ZrWC2 (space group P-6m2), (11-20) surface, 6.2 Å film
functional: MACE-MPA-0 (machine-learned potential)
surface formation energy: 2.9 J/m2

Ga2Al2GeO8 (space group C2/m)
functional: DFT-PBEsol
shortest interatomic distance d_min: 1.822 Å

zirconium tantalum silicide ZrTaSi₂ (space group R3̄m), neutral missing Si atom, supercell size: 28 atoms
functional: DFT (r2SCAN)
electronic density of states near the Fermi level (within about 0.4 eV): 0.415 states/eV per atom

gallium(II) sulfide (GaS) (space group P6₃mc)
functional: RPBE+D3
computed band-gap energy: 1.7 eV
experimental value: GaS (β): band gap 2.5 eV (indirect)

TaSe2 (space group P63/mmc), Bi substituting for Se, 1 in 16
functional: PBE+D3(BJ)
substitutional energy: 1.8 eV

molybdenum rhenium sulfide Mo₃ReS₈, isolated sheet
functional: rev-vdW-DF2
electronic density of states near the Fermi level (within about 0.4 eV): 0.290 states/eV per atom

spinel CdCr2Se4 (space group Fd-3m), neutral Cd vacancy, 28-atom cell
functional: DFT (r2SCAN)
remark: doubtful: the moment doesn't fit the electron count, so bands are partly filled on this k-mesh
net spin magnetic moment per cell: 22.11 Bohr magnetons
max. atomic spin moment m_s: 3.177 Bohr magnetons

titanium niobium oxide TiNbO₄ (space group Cmmm), (100) surface, 6.6 Å thick film
functional: DFT (r2SCAN)
vacuum work function: 4.6 eV

PbSiN₂ (space group P3m1), isolated sheet, 2-layer
functional: PBE+D3(BJ)
cleaving energy: 0.6 J/m2

ordered Sn₀.₅Si₀.₅O₂(010) slab (space group Cmmm), 12.9 Å thick film
functional: HSE06@PBE
E_vac − E_CBM: 5.4 eV

rubidium gold oxide RbAuO (space group I4/mmm), (110) surface, 14.0 Å thick film
functional: DFT (LDA)
remark: doubtful: it includes the strain energy of another functional's geometry
surface formation energy: 0.4 J/m2

tungsten iridium oxide WIrO₄ (space group I4₁md), neutral missing W atom, 24-atom host supercell, chemical potentials taken from the elemental phases
functional: DFT-PBE
defect formation enthalpy ΔH_f: 2.6 eV